DFT results

crystal  space group  method  magneto-crystalline anisotropy energy density K_MCA [MJ/m³]  E_MCA [meV per magnetic atom]
rhombohedral PtMn₂Ba₃O₉  R3̄m, no. 166  r²SCAN + spin-orbit coupling  -0.70  -0.44